{"compound": "SrCa2In2Ge", "space_group": "Cmcm", "system": "neutral Ge vacancy, 36-atom cell", "method": "r²SCAN", "mean outward shift of the defect site's first shell of neighbours [Å]": 0.093, "largest shift of a host atom [Å]": 0.184}
{"compound": "BeGePAs", "space_group": "I212121", "system": "neutral Ge on the P site, 64-atom cell, from the pure elements", "method": "HSE06", "remark": "doubtful: it includes the strain energy of another functional's geometry", "formation energy [eV]": 1.92}
{"compound": "PdFeCl4", "space_group": "I-4", "system": "Cr substituting for Fe, 1 in 4", "method": "LDA", "remark": "doubtful: it includes the strain energy of another functional's geometry", "substitution energy [eV]": 0.36}
{"compound": "Sr6Y3CdAg5", "space_group": "Cmmm", "system": "close pair", "method": "PBEsol", "density of states within about 0.4 eV of the Fermi level [states/eV per atom]": 0.936}
{"compound": "InGaAsSb", "space_group": "P2221", "system": "(110) surface, 17.3 Å film", "method": "r²SCAN+rVV10+SOC", "ionization potential [eV]": 4.76}
{"compound": "Zr2CoRuSi2", "space_group": "C2/m", "method": "LDA", "density of states within about 0.4 eV of the Fermi level [states/eV per atom]": 0.587}
{"compound": "InSb5Te9", "space_group": "P3m1", "system": "neutral Te vacancy (site 5 of 9), 45-atom cell, from the pure elements", "method": "TPSS", "remark": "doubtful: it includes the strain energy of another functional's geometry", "formation energy [eV]": 1.33}
{"compound": "In5Ga3TeSe7", "space_group": "P3m1", "method": "r²SCAN+D3(BJ)", "lattice constant a [Å]": 3.953, "lattice constant c [Å]": 33.59}
{"compound": "TaW3Si8", "space_group": "C2/m", "system": "(001) surface, 7.9 Å film", "method": "PET-OMat-S (machine-learned potential)", "surface energy [J/m²]": 2.16}
{"compound": "Y-Rh-Au compound Y5RhAu4", "space_group": "P4/mmm", "method": "r²SCAN+D3(BJ)+SOC", "calculated band gap [eV]": 0.00}
{"compound": "silver chromium titanium sulfide (AgCrTiS4)", "space_group": "P2", "system": "In on the Ti site (site 2 of 2), 1 in 4", "method": "PBEsol+DMFT", "largest lasting moment of a d shell in the paramagnet [μB]": 3.062, "largest instantaneous moment of a d shell [μB]": 3.301}
{"compound": "FeOCl-type zirconium nitride chloride", "system": "nanosheet, 3 layers", "method": "LDA", "hole mass (harmonic mean over directions) [m_e]": 0.450}
{"compound": "Ti3TaNb2GeSi2", "space_group": "Amm2", "method": "PET-MAD-S 1.6 (machine-learned potential)", "formation energy [eV per atom]": -0.67}
{"compound": "Sc-Ir-Co-Sn compound Sc3Ir2CoSn3", "space_group": "P-62m", "system": "neutral Sn on the Ir site, 27-atom cell", "method": "rev-vdW-DF2", "spin polarisation near the Fermi level [%]": -1.13, "net spin moment of the cell [μB]": 0.296, "largest spin moment on one atom [μB]": 0.171}
{"compound": "ScGaAlN3", "space_group": "Cmc21", "method": "HLE17", "calculated widest gap near the Fermi level [eV]": 3.319, "calculated gap between filled and empty levels [eV]": 3.319}
{"compound": "Pd-In-Pb compound Pd2In3Pb", "space_group": "Fmm2", "method": "r²SCAN", "density [g/cm³]": 9.993, "mean distance to the nearest neighbour [Å]": 2.837, "lattice constant a [Å]": 5.786, "lattice constant b [Å]": 9.445, "lattice constant c [Å]": 9.299, "mean distance from In to its 15 nearest neighbours [Å]": 3.310}
{"compound": "FeAlGe", "space_group": "I4mm", "system": "neutral Al-on-Fe antisite, 27-atom cell", "method": "r²SCAN", "mean outward shift of the defect site's first shell of neighbours [Å]": 0.059, "largest shift of a host atom [Å]": 0.101}
{"compound": "NaLiS2", "space_group": "I-4m2", "method": "HSE06", "calculated band gap [eV]": 2.51}
{"compound": "lithium aluminum telluride", "space_group": "I-42d", "system": "Co on the Al site, 1 in 10", "method": "PBEsol", "remark": "doubtful: the moment doesn't fit the electron count, so bands are partly filled on this k-mesh", "net spin moment of the cell [μB]": 3.748, "largest spin moment on one atom [μB]": 2.182}
{"compound": "barium strontium silicide (BaSrSi)", "space_group": "F-43m", "system": "(110) surface, 5.5 Å film", "method": "HSE06", "electron affinity [eV]": 2.06}
{"compound": "hafnium titanium vanadium oxide (HfTi2VO8)", "space_group": "Cm", "system": "neutral vacant O site (site 3 of 8), 36-atom cell", "method": "SOGGA11", "calculated gap between filled and empty levels [eV]": 0.062}
{"compound": "Co-Pt compound CoPt4", "system": "slab model of the (10-11) surface, about 7 Å thick ({733} on the underlying cubic axes), with Ir for the outermost Pt", "method": "HSE06", "remark": "doubtful", "work function [eV]": 5.24}
{"compound": "Ta-Sn compound Ta3Sn", "space_group": "Pm-3n", "system": "Hf on the Ta site, 1 in 24", "method": "r²SCAN", "lattice constant a [Å]": 5.304, "mean distance from the doped site to its 14 nearest neighbours [Å]": 3.106, "change in volume per atom [%]": 0.630}
{"compound": "SnSbTe3", "space_group": "P21/m", "method": "HSE06", "remark": "doubtful: it includes the strain energy of another functional's geometry", "formation energy [eV per atom]": -0.15}
{"compound": "Cs2TlCl5", "space_group": "I4mm", "system": "(100) surface, 19.3 Å film", "method": "SOGGA", "electron affinity [eV]": 4.64}
{"compound": "FeVO4", "space_group": "Pnc2", "system": "Pb substituting for Fe, 1 in 4", "method": "r²SCAN", "remark": "not the ground state", "substitution energy [eV]": 2.13}
{"compound": "La-Ga-Al compound La5Ga4Al", "space_group": "P4/mmm", "system": "(101) surface, 3.6 Å film", "method": "HSE06", "calculated band gap [eV]": 0.00}
{"compound": "La-Ru-Cu compound La3Ru2Cu4", "space_group": "C2/m", "system": "(010) surface, 4.2 Å film", "method": "r²SCAN", "surface energy [J/m²]": 1.07}
{"compound": "Mg-Ir-Pd compound Mg6IrPd2", "space_group": "P-3m1", "method": "SevenNet-l3i5 (machine-learned potential)", "lowest optical phonon at the zone centre (negative if imaginary) [cm⁻¹]": 45.74}
{"compound": "Ta-Nb-Ir-Al compound TaNb3Ir2Al6", "space_group": "P3m1", "method": "PBEsol", "calculated band gap [eV]": 0.00}
{"compound": "monoclinic niobium ditelluride", "space_group": "C2/m", "system": "Mg on the Nb site (site 2 of 2), 1 in 9", "method": "optB88-vdW", "remark": "doubtful: it includes the strain energy of another functional's geometry", "substitution energy [eV]": 0.64}
{"compound": "Sr-Ca compound SrCa7", "space_group": "Fm-3m", "system": "Zr on the Sr site, 1 in 4", "method": "HSE06", "substitution energy [eV]": 1.92}